Calculated properties

formula	system	functional	remark	decadic logarithm of the uptake rate ratio r(W(110))/r(SiOCH) at 250 °C	decadic logarithm of the uptake rate ratio r(W(110))/r(SiOCH) at 350 °C
clean W(110) vs. methylated amorphous SiO2 as a proxy for SiOCH, with Si-CH3 and OH densities of 2.8 and 1.4 nm⁻²	initial uptake of bis(ethylcyclopentadienyl)ruthenium after the inhibitor 3-hexyne (100 Pa; a layer with a one-molecule gap in each cell wherever it stays), partial pressure of the precursor: 10 Pa	transition-state theory on r2SCAN+rVV10 (no better than guessing on published processes)	this method missed its lab check on sticking probabilities; first steps on ideal surfaces, not a film's selectivity; one patch of a glass that a learned potential made; the slab may have a lower form; this approach missed its lab check on selectivity; uptake on SiOCH may be too high; uptake on W(110) may be too low	13.6	10.5